When a freestanding anatase (I41/amd) TiO2 (001) slab with 6 cation layers (2×2 cell, with 3 H2O taken up on each face per 57 Å² cell) is calculated with r2SCAN+rVV10 (remark: not checked against measurements; sensitive to the arrangement of H; the k-mesh can miss a band edge), the Eea relative to the bulk conduction-band edge (mean of both sides) is 4.58 eV.
We ran one-shot HSE06 on r2SCAN+rVV10 orbitals and geometries on a free-standing (112) film of 16 cation layers cut from tetragonal (P42/nmc) Hf0.5Zr0.5O2 (indexed on a 3.6 × 3.6 × 5.2 Å cell, Hf and Zr in alternate planes, bare) (remark: not checked against measurements; it may have no barrier to the lower form; only metastable; the k-mesh can miss a band edge) and found that its Eea relative to the bulk conduction-band edge (mean of both sides) is 1.92 eV.